* gaseous Ir(NH3), name: ammineiridium: binary-encounter-Bethe (BEB) theory on Hartree-Fock orbitals with an ωB97M-V threshold (remark: not checked against measurements; Hartree-Fock's electronic state may differ from DFT's) total ionisation cross section σ_ion for 50 eV electrons 10.7 Å², total ionisation cross section σ_ion for 70 eV electrons 10.9 Å², total ionisation cross section σ_ion for 100 eV electrons 10.4 Å², total ionisation cross section σ_ion for 200 eV electrons 8.12 Å², total ionisation cross section σ_ion for 500 eV electrons 4.77 Å², total ionisation cross section σ_ion for 1000 eV electrons 2.89 Å²
* SiBrCl* → SiBr* + Cl* on the Si-terminated NbSi₂(101̄2) surface: rev-vdW-DF2 (remark: this method missed its lab check) activation barrier relative to the adsorbed reactant 0.23 eV
* Al(N(CH₃)₂)Br fragment adsorbed on the aluminum-terminated (110) surface of Al₃Ti: optB88-vdW//rev-vdW-DF2 (remark: the same calculation in rev-vdW-DF2 missed its lab check) energy of formation from Al(s), HBr(g), CH₄(g), NH₃(g) and H₂(g) -1.63 eV
* gas-phase reaction Al(N(CH3)2)2(CH3O) → Al(N(CH3)2)2 + CH3O: ωB97M-V//PBE0-D3(BJ) (remark: not checked against measurements) reaction enthalpy at 298 K 483.9 kJ mol⁻¹
* bare Ru(0001), ordered monolayer of the carboxylic acid C5H10O2 (R-COOH → RCOO* + ½ H2, R = butyl): rev-vdW-DF2 (remark: not checked against measurements; a small difference, which magnifies errors) ΔE per added molecule (3.97 → 4.54 molecules/nm², ΔE < 0 favorable) -2.7 eV, ΔE per added molecule (4.54 → 5.29 molecules/nm², ΔE < 0 favorable) -0.6 eV
* amorphous SiO2 with 4.1 OH per nm², reaction O-[C4H12NSi]* + Hf(OtBu)4 → O-Hf(OtBu)3* + [C4H12NSi]OtBu (Hf(OtBu)4 = tetrakis(tert-butoxo)hafnium) at a full inhibitor layer of bis(dimethylamino)dimethylsilane (bound by SiMe2(NMe2)2 + H* → SiC4H12N* + C2H7N; 2.1 per nm²), less one molecule per cell,, 1.45 nm² cell: rev-vdW-DF2//r²SCAN+rVV10 (remark: not checked against measurements; from a constrained structure, not a true saddle; one patch of a glass that a learned potential made; the reference layer relaxed to a lower form; the slab has a lower form) transition-state energy relative to the separated reactants 1.13 eV
* 4H-SiC(0001), with one H on each top Si atom, after adsorbing 6.1 O per nm², reaction H2O(g) → O(surface) + H2(g), 0.98 nm² surface cell: RPBE//r²SCAN+rVV10 (remark: r2SCAN+rVV10 missed its lab check on metals; a rebuilt layer, which a real surface needn't reach; on the hexagonally stacked one of this polytype's two terraces; this coverage is unstable against its neighbours, or a lower structure was missed) coverage-averaged reaction energy, 0 → this coverage -0.93 eV
* Mo₃Si (No. 223), randomly distributed Si vacancies, c = 3.1/100 per lattice site, or 12% relative to Si sites only: PBEsol density 9.20 g/cm3, volume change relative to the perfect crystal with the same number of lattice sites (uncertainty at least 0.5 percentage points) -1.1 %
* 2H-MoTe₂ (No. 194), interstitial zinc: r²SCAN+rVV10 with HSE06 band edges (remark: a further charge may be stable; a lower state may be missing) maximum stable charge state, q_max 2 e, minimum stable charge state 0.00 e
* clean (110) surface of Mo, reaction Me* + H* → CH4 (ligand's removal by adsorbed hydrogen; following CH4 → Me* + H*), 1.12 nm² surface cell: rev-vdW-DF2//r²SCAN+rVV10 (remark: not checked against measurements; a higher saddle may lie on the way) ΔE‡ 1.47 eV, reverse barrier from the adsorbed products 0.65 eV
* gas-phase reaction Si(NHiPr)(NMe2)3 → SiH(NMe2)3 + HN=CMe2: ωB97M(2)//PBE0-D3(BJ) (remark: not checked against measurements) ΔH‡_298K for a single step 305.9 kJ mol⁻¹
* WSi₂ (No. 139), off-center O on the Si site: r²SCAN + defect scattering theory (remark: not checked against measurements; only the initial slope, as a whole at.% may add far less; may not be converged with the cell's size) direction-averaged residual resistivity per atomic percent in the dilute limit 71.7 μΩ cm per at.%, specific residual resistivity along the a axis (dilute limit) 68.8 μΩ cm per at.%, dilute-limit defect resistivity per at.% for current along c 77.6 μΩ cm per at.%
* removal of H₂O from gaseous SnCl₂(OH₂) to leave SnCl₂: CCSD(T)//ωB97X-D3(BJ) (remark: not checked against measurements) BDE at 0 K 0.62 eV
* Ge(100)-(2×1), with one H on each dimer atom, surface Ge atom (bonded to 3 Ge, and to Hf of the adsorbate; 0.2 Å above the adsorbate-free surface's top heavy atom) beside the adsorbed product of the step Ge-H* + Hf(NMe2)4 → Ge-Hf(NMe2)3* + HNMe2, coverage 0.78 per nm²: r²SCAN ΔSCF on r²SCAN+rVV10 geometries (remark: its lab check passed, but had no case like this; a 3p hole stands in for the 3d one; the product may have lower forms) Ge 3d5/2 binding energy (referenced to the vacuum level of the adsorbate-free surface, calibrated to one measured line) 33.28 eV, binding energy offset of the germanium 3d5/2 photoemission peak from the substrate's own peak -0.38 eV, initial-state part of BE(Ge 3d5/2) − BE(substrate Ge 3d5/2) -0.43 eV, ΔBE_final(Ge 3d5/2) vs. substrate peak 0.05 eV
* reaction Ir(C2H4)(Cp)* → Ir(C2H4)* + (Cp)* on Ir(111): harmonic transition-state theory on r²SCAN+rVV10//rev-vdW-DF2 (remark: the same calculation in rev-vdW-DF2 missed its lab check on barriers; the barrier may be far too high, as the path may not begin at the reactant's lowest pose; DFT didn't follow the whole path) log₁₀ of the forward rate constant kf (s⁻¹) at 200 °C 3.8, log₁₀ of the forward rate constant kf (s⁻¹) at 300 °C 5.4, log₁₀ of the forward rate constant kf (s⁻¹) at 400 °C 6.5, log10 of the reverse rate constant in s⁻¹ at 300 °C, per site at unit coverages 1.3
* amorphous InGaZnO₄ cooled from the melt at 270 K/ps, O atom (bonded to 1 In, 1 Ga and 1 Zn; 2.89 Å from the defect) at an O vacancy holding two H (charge 0; as two H on metals; the missing O was bonded to 1 In, 1 Ga and 2 Zn; nearest metals Ga at 1.8 Å, Zn at 2.0 Å, In at 2.2 Å, Zn at 2.3 Å and In at 3.6 Å): HSE06 on r²SCAN geometries (remark: such values missed their lab check; a learned potential made the glass) nuclear quadrupole coupling constant C_Q of ¹⁷O 5.68 MHz